First-principles data

formula	case	functional	distance between P and its nearest O neighbour [Å]	P–O stretching force constant for the nearest O atom [eV/Å²]	d(P–O) for the 2nd–3rd nearest O atoms [Å]	P–O stretching force constant for the 2nd to 3rd nearest O atoms [eV/Å²]	P–O distance (4th nearest O atom) [Å]	P–O stretching force constant for the 4th nearest O atom [eV/Å²]
wurtzite BeO	substitutional P on the Be site, charge +1	DFT (r2SCAN)	1.65	16.1	1.67	16.1	2.33	1.9